compound	symmetry	functional	heat of formation [eV per atom]
CuHPO3·2H2O	P21/c, #14	r2SCAN+rVV10	-1.25
RbSrRhF6	Imma, #74	r²SCAN	-2.90
NiAlCrO4	P4122	r2SCAN+U	-2.42
Sr2Ag4Zn3	Fmmm, #69	r²SCAN	-0.17
Zr2Fe21B6	Fm-3m, #225	r²SCAN	-0.18
Mn2Rh2O7	Fd-3m, #227	r2SCAN+U	-1.34
RbTlNbBr6	C2/c, #15	r2SCAN+rVV10	-1.20
RaZr(PO4)2	C2/m, #12	r²SCAN	-3.07